DFT results

Q: What does B3LYP-D4/C-PCM with 12 explicit outer waters give for the aqueous species AsO2(H3SiO4)2⁻ (tetrahedral, singlet, ligand bound by 2 O, protonated at O ×6; ligand, in any protonation state: silicate)?
A: The mean arsenic–ligand oxygen bond length is 1.752 Å, the mean As=O distance is 1.659 Å, the number of hydrogen bonds donated to outer-sphere water molecules is 5 and the number of hydrogen bonds donated to the solute by outer-shell water molecules is 10.